Calculated properties

Task: estimate the PW91 result for the (1 1 0) facet of InSb (indium antimonide) (18.8 Å film) (remark: doubtful: it includes the strain energy of another functional's geometry).
Answer: surface energy 0.40 J/m²

Task: estimate the r2SCAN+rVV10 result for Na2AlGaSi4O12 in C2 (remark: doubtful: it includes the strain energy of another functional's geometry).
Answer: formation energy -2.93 eV per atom

Q: What does PBE0@PBE give for a sheet of PtO2 in P63mc (3 layers) (remark: doubtful)?
A: The ionization energy is 8.53 eV.

Q: What does GGA-PBE give for Nb substituting for Zr (site 2 of 2) in HfZr3O8 in Pmm2 (1 in 6)?
A: The net spin moment of the cell is 1 μB and the largest spin moment on one atom is 0.739 μB.

Task: estimate the HSE06@PBE result for LaYNb2O8 in C2.
Answer: calculated band gap 5.72 eV

Q: What does GGA-PBE give for the (1 0 0) facet of orthorhombic Fe3Co2Ni intermetallic in #65 (3.8 Å film)?
A: The work function is 4.41 eV.

Task: estimate the HSE03 result for cubic CsRbPdCl6 (cesium rubidium palladium chloride) in #216.
Answer: calculated band gap 2.24 eV

Task: estimate the GGA-PBE result for the (11-20) facet of trigonal Co2NiSi6 (cobalt nickel silicide) in #164 (7.6 Å film).
Answer: mean distance to the nearest neighbour 2.314 Å, distance between the film's outermost nuclei 5.867 Å and shortest distance between two atoms 2.276 Å

Q: What does PBE+D3 give for a C-on-N substitution (C_N) (next to 3 Al and 1 Ga) in trigonal Ga2AlN3 (gallium aluminum nitride) in #156 (1 in 12)?
A: The substitution energy is 4.19 eV.

Q: What does r2SCAN meta-GGA give for monoclinic In2ZnTe3Se in #8 (remark: doubtful)?
A: The electron effective mass is 0.13 electron masses.

Q: What does GGA-PBEsol give for orthorhombic AgCu3O2 (silver copper oxide) in #64?
A: The calculated smallest direct gap is 0.426 eV.

Q: What does GGA-PBE give for a neutral missing Ge atom (v_Ge) (site 2 of 3) in monoclinic Ge3Si3N8 in #6 (42-atom cell)?
A: The mean outward shift of the defect site's first shell of neighbours is 0.044 Å and the largest shift of a host atom is 0.204 Å.